DFT results

[r2SCAN ΔSCF on r2SCAN+rVV10 geometries] Ge(100)-(2×1):H with H–Ge–Ge–H dimers, surface Ge atom (bonded to 3 Ge, and to N of the adsorbate; level with the adsorbate-free surface's top heavy atom) beside the adsorbed product of the step Ge-H* + SiMe3(NMe2) → Ge-NMe2* + SiHMe3, surface coverage 0.78 nm⁻² (remark: a 3p hole stands in for the 3d one; the product may have lower forms): BE(Ge 3d5/2) relative to E_vac of the surface prior to adsorption (single-line experimental calibration) = 33.92 eV, Ge 3d5/2 core-level shift with respect to the substrate line = 0.27 eV, initial-state contribution to the Ge 3d5/2 core-level shift relative to the substrate peak = 0.05 eV, final-state contribution to the Ge 3d5/2 core-level shift relative to the substrate peak = 0.22 eV